Calculated properties

LDA gives the (110) surface of Ca3Mg2Al [P4/mmm] (8.1 Å film) (remark: doubtful: it includes the strain energy of another functional's geometry) a surface energy of 0.73 J/m2. r2SCAN+D3(BJ)-ATM predicts that the (110) surface of MgY2Au [P4/mmm] (7.8 Å film) has a surface energy of 1.21 J/m2. PET-OMat-S (machine-learned potential) gives Hf2Zn(100) [No. 139] (9.6 Å film) a surface energy of 1.80 J/m2. PBEsol predicts that Ni3AgSn2Sb(010) [No. 8] (4.1 Å film) has a surface energy of 1.08 J/m2.